crystal; symmetry; system; method; remark; result
Co4PdRu3; P-6m2; -; PBEsol+SOC; not the ground state; magnetic moment 0.74 μB/atom
CdHg2Se3; F222; -; optPBE-vdW; doubtful: it includes the strain energy of another functional's geometry; formation energy -0.02 eV/atom
CoNiAs; F-43m; -; MS-B86bl; -; "mean density of states in a window of roughly ±0.2 eV centred on EF 0.710 states/eV per atom; ⟨vF⟩ 3.011 10⁵ m/s"
Fe3Pd4Si; I4/mmm; -; OFR2; not the ground state; magnetic moment 0.00 μB/atom
C9H9ClO3; P21; at a pressure of 2 GPa; MS0; doubtful; conduction-band effective mass 4.90 m_0
NbPd; P4/mmm; -; MACE-MPA-0 (machine-learned potential); -; "G_VRH 67.04 GPa; Hill-averaged Young's modulus 179.9 GPa; elastic stiffness constant C11 297.3 GPa; elastic stiffness constant C12 132.3 GPa; elastic stiffness constant C13 136.9 GPa; elastic stiffness constant C33 301.6 GPa"
MoWGe2Si2; C2/m; at a pressure of 2.5 GPa; GGA-PBEsol; -; mean density of states in a window of roughly ±0.2 eV centred on EF 0.134 states/eV per atom
Ti5Fe4Au; P4/mmm; -; optB88-vdW; -; mean density of states in a window of roughly ±0.2 eV centred on EF 0.501 states/eV per atom